{"compound": "Ag3Cd3Ga11Te20", "space_group": "R3", "system": "light: sun, lifetime: 1, gap: HSE06, bands: semilocal", "method": "a photovoltaic cell's simulation (drift-diffusion, with HSE06's gap and AMSET on r2SCAN's bands)", "solar cell efficiency [%]": 11.7, "open-circuit voltage (V_OC) in sunlight [V]": 0.77, "J_sc/P_in under sunlight [mA/W]": 201, "FF under sunlight [%]": 76}